{"compound": "Sn2GeC", "space_group": "C2/m", "method": "LDA", "remark": "doubtful: it includes the strain energy of another functional's geometry", "enthalpy of mixing ΔH_mix from the C2/m end members SnGe and SnC [meV atom⁻¹]": 167.8}